Calculated properties

Ge(100)-(2×1) with one OH and one H per dimer, all OH on the same side of the dimer row, reaction O-H* + SiCl4 → O-SiCl3* + HCl (first ligand exchange), lateral cell area of 1.28 nm²
functional: transition-state theory on HSE06-D3(BJ)//r2SCAN+rVV10
remark: r2SCAN+rVV10 missed its lab check on barriers
log10 k (s⁻¹) for barrier crossing from the adsorbed state, 300 °C: 10.2
log10 k (s⁻¹) for barrier crossing from the adsorbed state, 400 °C: 10.7

amorphous Si3N4 with 4.3 NH2 and 4.3 NH per nm², reaction NH2* + H2O2 → OOH* + NH3 (surface group's replacement), lateral cell size 1.16 nm²
functional: transition-state theory on r2SCAN+rVV10
remark: not checked against measurements; its edge-sharing tetrahedra may be unusually reactive; one patch of a glass that a learned potential made
log10 k for the surface reaction of the adsorbed reactant (k in s⁻¹, 400 °C): 3.2

Si(100)-(2×1) surface with every surface dimer terminated by one Cl per atom, etch step (*O)2(*SiCl)SiCl + Cl(g) → (*O)2SiCl2 + *SiCl• (Cl• breaking the Si-Si dimer bond; O inserted in two of its back bonds), A = 1.18 nm² per surface cell
functional: transition-state theory on HSE06-D3(BJ)//r2SCAN+rVV10 with a ωB97M-V cluster correction
remark: r2SCAN+rVV10 missed its lab check on barriers; a lower path may exist; its electronic state is in doubt; semilocal DFT tends to lower or remove radicals' barriers
log10 k (k in s⁻¹) at 25 °C, starting from the adsorbed state: 2.1
log10 k (k in s⁻¹) at 250 °C, starting from the adsorbed state: 6.5

OH-terminated α-cristobalite SiO₂(101) with 4.9 OH nm⁻² as single silanols, reaction O-SiCl3* + H2O2 → O-SiCl2(OOH)* + HCl (co-reactant's ligand exchange; following O-H* + SiCl4 → O-SiCl3* + HCl; the grafted Si is bonded to one O of the surface), lateral cell size 1.63 nm²
functional: transition-state theory on HSE06-D3(BJ)//r2SCAN+rVV10
remark: r2SCAN+rVV10 missed its lab check on barriers
log10 k for the surface reaction of the adsorbed reactant (k in s⁻¹, 300 °C): 3.2
log10 k for the surface reaction of the adsorbed reactant (k in s⁻¹, 400 °C): 4.3